DFT results

## orthorhombic AgPt9CsGeAs2 [Amm2]
r2SCAN meta-GGA results
ρ(300 K) for 8 nm × 8 nm wire from r2SCAN: 32.4 uOhm cm

## V3CoBe3B2 [P-62m]
r2SCAN meta-GGA results
ρ(300 K) for 8 nm × 8 nm wire from r2SCAN: 80.1 uOhm cm

## rhombohedral HfScN2 [R-3m]
r2SCAN meta-GGA results
ρ(300 K) for 8 nm × 8 nm wire from r2SCAN: 24.8 uOhm cm

## LuGa3 [Pm-3m]
r2SCAN meta-GGA results
ρ(300 K) for 8 nm × 8 nm wire from r2SCAN: 25.2 uOhm cm